r²SCAN+rVV10 gives Ag2Br6CaGe (No. 15) a nearest neighbours (Ag–Br) of 2.61 Å, a nearest neighbours (Ge–Br) of 2.65 Å and a nearest neighbours (Ca–Br) of 2.88 Å. r²SCAN gives GeLiO5Ta (No. 15) a nearest neighbours (Ge–O) of 1.75 Å, a nearest neighbours (Li–O) of 1.95 Å and a nearest neighbours (Ta–O) of 1.95 Å. r²SCAN+rVV10 predicts that C8H2O4Br4 (No. 12) has a nearest neighbours (H–O) of 1.02 Å, a nearest neighbours (C–O) of 1.22 Å, a nearest neighbours (C–C) of 1.39 Å and a nearest neighbours (C–Br) of 1.88 Å. r²SCAN gives Ti2Si (I4/mcm) a nearest neighbours (Si–Si) of 2.46 Å and a nearest neighbours (Ti–Si) of 2.63 Å. r²SCAN gives ZrMn4Ni15 (P4/mmm) a nearest neighbours (Mn–Ni) of 2.50 Å, a nearest neighbours (Ni–Ni) of 2.50 Å and a nearest neighbours (Zr–Ni) of 2.54 Å. r²SCAN gives Cu2MnS4Si (No. 121) a nearest neighbours (Si–S) of 2.15 Å, a nearest neighbours (Cu–S) of 2.29 Å and a nearest neighbours (Mn–S) of 2.43 Å. r²SCAN+rVV10 predicts that Cl6KRhRu (No. 149) has a nearest neighbours (Rh–Cl) of 2.36 Å, a nearest neighbours (Ru–Cl) of 2.38 Å and a nearest neighbours (K–Cl) of 3.07 Å. r²SCAN gives AuPrSn (No. 194) a nearest neighbours (Au–Sn) of 2.71 Å and a nearest neighbours (Pr–Au) of 3.40 Å. r²SCAN+rVV10 predicts that Ba3I8Rb2 (No. 12) has a nearest neighbours (Ba–I) of 3.39 Å and a nearest neighbours (Rb–I) of 3.64 Å. r²SCAN gives N8Na4Np3Ta (No. 166) a nearest neighbours (Ta–N) of 2.15 Å, a nearest neighbours (Np–N) of 2.22 Å and a nearest neighbours (Na–N) of 2.60 Å. r²SCAN+rVV10 predicts that Cs2MnS4Si (No. 70) has a nearest neighbours (Si–S) of 2.14 Å, a nearest neighbours (Mn–S) of 2.39 Å and a nearest neighbours (Cs–S) of 3.52 Å. r²SCAN predicts that Ag2Ba3Zn (No. 123) has a nearest neighbours (Ba–Zn) of 3.52 Å and a nearest neighbours (Ba–Ag) of 3.54 Å. r²SCAN predicts that Ga3TiV2 (No. 65) has a nearest neighbours (V–V) of 2.63 Å, a nearest neighbours (V–Ga) of 2.69 Å, a nearest neighbours (Ga–Ga) of 2.73 Å and a nearest neighbours (Ti–Ga) of 2.74 Å. r²SCAN predicts that As4Pd3PtSr2 (No. 115) has a nearest neighbours (Pd–As) of 2.51 Å, a nearest neighbours (Pt–As) of 2.58 Å and a nearest neighbours (Sr–As) of 3.34 Å. r²SCAN gives Ir2O7Sr2 (No. 74) a nearest neighbours (Ir–O) of 1.90 Å and a nearest neighbours (Sr–O) of 2.35 Å. r²SCAN+U gives LaMoO6Sr2 (No. 14) a nearest neighbours (Mo–O) of 1.92 Å, a nearest neighbours (La–O) of 2.35 Å and a nearest neighbours (Sr–O) of 2.51 Å. r²SCAN predicts that PtRhTi2 (No. 12) has a nearest neighbours (Ti–Rh) of 2.72 Å and a nearest neighbours (Ti–Pt) of 2.73 Å. r²SCAN+rVV10 gives Ca3HNaSb2 (No. 71) a nearest neighbours (Na–H) of 2.26 Å, a nearest neighbours (Ca–H) of 2.34 Å and a nearest neighbours (Ca–Sb) of 3.16 Å. r²SCAN+U predicts that Ag4Cu2F9 (No. 15) has a nearest neighbours (Cu–F) of 1.87 Å and a nearest neighbours (Ag–F) of 2.19 Å. r²SCAN predicts that Ag3Au12In (No. 187) has a nearest neighbours (Ag–Au) of 2.90 Å, a nearest neighbours (Au–Au) of 2.90 Å and a nearest neighbours (Au–In) of 2.90 Å. r²SCAN gives AgGa4Y5 (No. 123) a nearest neighbours (Y–Ga) of 3.08 Å and a nearest neighbours (Y–Ag) of 3.14 Å. r²SCAN gives Sc2SeSi (No. 123) a nearest neighbours (Sc–Se) of 2.72 Å and a nearest neighbours (Sc–Si) of 2.72 Å. r²SCAN+rVV10 gives C14H28CdN2O12S2 (No. 2) a nearest neighbours (H–O) of 0.98 Å, a nearest neighbours (N–H) of 1.03 Å, a nearest neighbours (H–C) of 1.08 Å, a nearest neighbours (C–C) of 1.39 Å, a nearest neighbours (O–S) of 1.47 Å and a nearest neighbours (Cd–O) of 2.25 Å. r²SCAN+rVV10 gives Br2Cs2F4Sn (No. 139) a nearest neighbours (Sn–F) of 1.99 Å, a nearest neighbours (Sn–Br) of 2.56 Å and a nearest neighbours (Cs–F) of 3.37 Å.